First-principles data

We ran r²SCAN on Sc2NiRh (space group P4/mmm) and found that its plasma frequency is 5.21 eV, its r.m.s. Fermi speed is 5.75 ×10⁵ m/s, its figure of merit ρ0λ is 10.8 ×10⁻¹⁶ Ω m², its min. plasma freq. is 4.56 eV, its max. plasma freq. is 6.32 eV and its product of bulk resistivity and mean free path (ρ0λ) along the optimal axis is 8.02 ×10⁻¹⁶ Ω m².

When Ni₄Rh₄Zn (space group #139) is calculated with r²SCAN, the unscreened Drude ħω_p is 4.84 eV, the plasmonic quality factor −ε1/ε2 at 633 nm is 0.66, the αs (opaque sample) is 29 %, the visible transmittance T_vis at a film thickness of 10 nm is 17 %, the width of the photon-energy range with hyperbolic dispersion is 0.00 eV and the average interband ε₂ between 800 and 2500 nm is 62.

We ran r²SCAN on Ga₃Ge₄NiSr₂ (space group #115) and found that its Sr 4d contribution to N(EF) in states per eV per Sr atom is 0.20, its Ni 3d contribution to N(EF) in states per eV per Ni atom is 0.57, its Ga 4s contribution to N(EF) in states per eV per Ga atom is 0.069, its Ga 4p contribution to N(EF) in states per eV per Ga atom is 0.16, its Ge 4s contribution to N(EF) in states per eV per Ge atom is 0.058 and its Ge 4p contribution to N(EF) in states per eV per Ge atom is 0.27.

When zirconium germanate (space group #141) is calculated with r²SCAN, the me* is 0.74 m_e.

When Co₂Sc₂Sn (space group #65) is calculated with r²SCAN (remark: metallic, and in good metals electrons carry most of the heat), the Pugh's ratio B/G is 2.04, the longitudinal wave velocity is 5.09 km/s, the transverse sound velocity is 2.78 km/s, the mean acoustic wave velocity is 3.10 km/s, the characteristic Debye temperature Θ is 355 K and the lower limit of lattice thermal conductivity is 0.88 W/mK.

We ran r²SCAN on AuLa₂NNi (space group #123) and found that its plasma frequency is 4.48 eV, its r.m.s. Fermi speed is 4.55 ×10⁵ m/s, its figure of merit ρ0λ is 12.3 ×10⁻¹⁶ Ω m², its min. plasma freq. is 4.25 eV, its max. plasma freq. is 4.91 eV and its product of bulk resistivity and mean free path (ρ0λ) along the optimal axis is 9.51 ×10⁻¹⁶ Ω m².

We ran r²SCAN on Mn₄N₃Zn (space group #194) and found that its avg. Bader vol. (Zn) is 16.7 Å^3, its avg. Bader vol. (Mn) is 9.3 Å^3 and its avg. Bader vol. (N) is 10.3 Å^3.

We ran r2SCAN+U on HgMn₃O₇ (space group #148) and found that its V/N is 12.2 Å³/atom.

When Bi₂Pt₂Y₇ (space group #44) is calculated with r²SCAN, the density of states at the Fermi level is 0.73 per eV per atom.

When VNiB (space group Cmcm) is calculated with r²SCAN, the V 3d contribution to N(EF) in states per eV per V atom is 0.98, the Ni 3d contribution to N(EF) in states per eV per Ni atom is 0.68 and the B 2p contribution to N(EF) in states per eV per B atom is 0.062.

When Ag₂LaMg₄ (space group #65) is calculated with r²SCAN, the reflectivity at 450 nm is 63 %, the reflectivity at 550 nm is 66 %, the reflectivity at 633 nm is 74 % and the reflectivity at 650 nm is 74 %.

We ran r²SCAN on Heusler Pd₂SnTi and found that its unscreened Drude ħω_p is 3.75 eV, its lowest plasmon frequency is 13.27 eV, its αs (opaque sample) is 51 %, its visible transmittance T_vis at a film thickness of 10 nm is 23 % and its average interband ε₂ between 800 and 2500 nm is 22.